1. amorphous SiO₂ surface with an OH density of 4.1 nm⁻², reaction O-H* + O-Sb(OEt)2* → (O)2Sb(OEt)* + EtOH (later ligand exchange; following O-H* + Sb(OEt)3 → O-Sb(OEt)2* + EtOH; the grafted Sb is bonded to one O of the surface), 1.45 nm² surface cell: rev-vdW-DF2//r2SCAN+rVV10 (remark: r2SCAN+rVV10 missed its lab check on barriers; one patch of a glass that a learned potential made) activation barrier 0.61 eV, reverse barrier (from the adsorbed products) 0.05 eV, overall barrier (largest rise from any state to a later one, desorption included) 0.77 eV
2. Ge(111), with one H on each top Ge atom, etch step (*Ge)Si(OH)3 + HCl(g) → *GeH + SiCl(OH)3(g) (HCl breaking the last Si-Ge back bond), 1.25 nm² cell: HSE06-D3(BJ)//r2SCAN+rVV10 with a ωB97M-V cluster correction (remark: r2SCAN+rVV10 missed its lab check on barriers) activation barrier (from the adsorbed state) 1.43 eV, transition-state energy (relative to the separated reactants) 1.09 eV, reverse barrier (from the adsorbed products) 1.98 eV